DFT results

Q: What does PBE give for CuCaAlAs2 in Pmmm?
A: The formation energy from the elements is -0.2 eV/atom.